DFT results

CoO (R-3m); r²SCAN+U; F_vib(50 K) 55 meV/atom; F_vib(100 K) 54 meV/atom; F_vib(200 K) 45 meV/atom; F_vib(298 K) 28 meV/atom; F_vib(600 K) -64 meV/atom; F_vib(1000 K) -243 meV/atom